Computed values

* Hf2VS4Te2, sheet: PBEsol DOS within ~0.4 eV of EF 0.437 states/eV per atom, DOS spin polarization near EF 58.33 %, largest atomic spin magnetic moment 1.302 μ_B
* (010) wurtzite-derived CdGeN2 surface, thickness t = 6.9 Å: HSE06 surface energy γ 1.53 J/m²
* rhombohedral Cd3Mg2Se3Te2 (R3m, rhombohedral): HSE06 volume 30.5 Å³/atom
* orthorhombic Ag2C2N2TeS (Pmn2_1, orthorhombic): PBEsol electron effective mass 0.50 m_e
* Pd2Pt5Fe5, film with its surfaces parallel to the (100) planes, ca. 12 Å thick, in the ordered crystal's own setting, outermost Fe sites occupied by Co: HSE06 net spin moment 1.48 μB/atom
* (110) tetragonal MoV2 surface (I4/mmm, tetragonal), thickness t = 12.8 Å: r²SCAN E_vac − EF 4.77 eV
* monoclinic Bi4Te3SeS2 (Cm, monoclinic): rev-vdW-DF2 theoretical band gap 0.16 eV
* layered perovskite RuSr2O4, substitutional Na on the Sr site, on 1 of 10 sublattice sites: r²SCAN cell parameter a 3.831 angstrom, lattice parameter c 12.79 angstrom, average nearest-neighbor distance at the 9-coordinate dopant site 2.716 angstrom, volumetric strain based on volume per atom -1.025 %
* monoclinic ordered Ge0.125Si0.875 (C2/m, monoclinic), neutral Si monovacancy (site 4 of 7), 48-atom simulation cell, Ge-rich chemical potentials: LDA (remark: doubtful: it includes the strain energy of another functional's geometry) formation energy 3.54 eV
* tetragonal PtIrSc2 (P4/mmm, tetragonal): r2SCAN+SOC (remark: doubtful: it includes the strain energy of another functional's geometry) E_form -1.21 eV per atom
* monoclinic SnPb2MgTe4 (P2/m, monoclinic), neutral Mg monovacancy, 32 atoms per supercell, pure elements as reference: PBEsol (remark: doubtful) formation energy 1.98 eV
* monoclinic AlGa2Sr2 (C2/m, monoclinic): PBEsol volume 25.9 Å³/atom
* tetragonal Ga2Cu5In (I4/mmm, tetragonal): PET-OMAD-S (machine-learned potential) (remark: doubtful: it relaxed to a cell whose proportions differ from the given one's by over 8%) volume 13.5 Å³/atom
* rhombohedral FeLa2LiO6 (R-3, rhombohedral): PBEsol (remark: not the ground state) largest atomic spin magnetic moment 2.230 μ_B
* Sr3CaZn2 (P4/mmm), neutral N interstitial, 24-atom cell, from the pure elements: HSE06 (remark: doubtful: it includes the strain energy of another functional's geometry) formation energy -1.62 eV
* rhombohedral ZnCd6S2Se5 (R3m, rhombohedral), substitutional In on the Cd site (site 1 of 6), on 1 of 24 sublattice sites: HSE06 substitutional energy 0.98 eV
* Ru3Co2Ni2 (Cm), (010) surface, 3.9 Å film: BEEF-vdW (remark: doubtful: it includes the strain energy of another functional's geometry) surface energy γ 2.50 J/m²
* tetragonal Ti2Zr3Mg (P4/mmm, tetragonal), neutral Ti monovacancy, periodic cell with 24 atoms: HISS DOS within ~0.4 eV of EF 0.646 states/eV per atom
* LaAsS (Pnma), (010) surface, 7.9 Å film: r²SCAN mean nearest-neighbour (NN) spacing 2.713 angstrom, slab thickness d between the centres of the outermost atoms 6.309 angstrom, minimum distance between any two atoms 2.600 angstrom
* tetragonal Zr2SrBaO6 (I-42m, tetragonal): PBE0@PBE theoretical band gap 6.15 eV
* chalcopyrite ZnGeAs2 (I-42d, tetragonal), substitutional Sn on the Ge site, on 1 of 8 sublattice sites: HSE06 theoretical largest Eg near the Fermi energy 0.974 eV, theoretical E_LUMO − E_HOMO 0.974 eV [measured: undoped ZnGeAs2 (chalcopyrite, I-42d): band gap = 1.15 eV (300 K)]
* (10-10) rhombohedral GaCu2PtSc4 surface (R-3m, rhombohedral), thickness t = 4.0 Å: HSE06 E_vac − EF 3.26 eV
* cubic CuTa4Te4Se4 (F-43m, cubic), neutral Se monovacancy, periodic cell with 52 atoms: r²SCAN average displacement of first-nearest-neighbor atoms away from the defect site -0.132 angstrom, maximum displacement of a host atom from its unrelaxed position 0.136 angstrom
* tetragonal Ni3RuLa2Si4 (P-4m2, tetragonal), substitutional Pd on the Ru site, on 1 of 4 sublattice sites: PBEsol DOS within ~0.4 eV of EF 0.535 states/eV per atom
* monoclinic V2CaO6 (C2/m, monoclinic), substitutional Sn on the vanadium site, on 1 of 6 sublattice sites: r²SCAN total spin moment ms of the cell 1 μ_B, largest atomic spin magnetic moment 0.843 μ_B
* tetragonal TaTi2Ge (P4/mmm, tetragonal), substitutional Pb on the Ge site, on 1 of 8 sublattice sites: r²SCAN DOS within ~0.4 eV of EF 0.773 states/eV per atom
* (010) orthorhombic Pd5PtGeSi2 surface (Amm2, orthorhombic), thickness t = 16.7 Å: r2SCAN+SOC DOS within ~0.2 eV of EF 0.208 states/eV per atom
* hexagonal AuMn4C2As (P-6m2, hexagonal): r2SCAN+rVV10 DOS within ~0.4 eV of EF 0.429 states/eV per atom, DOS spin polarization near EF -14.66 %, largest atomic spin magnetic moment 2.735 μ_B
* orthorhombic Al5Ru6W (Cmmm, orthorhombic): HSE06 theoretical band gap 0.00 eV
* orthorhombic La2SeSTe4 (Amm2, orthorhombic), 2D slab, 1 monolayer: LDA DOS within ~0.2 eV of EF 0.181 states/eV per atom
* Ta5NbCd4 (Cmmm): r²SCAN volume 19.2 Å³/atom
* (010) monoclinic MoWTi2C4 surface (C2/m, monoclinic), thickness t = 7.6 Å: PBEsol E_vac − EF 4.20 eV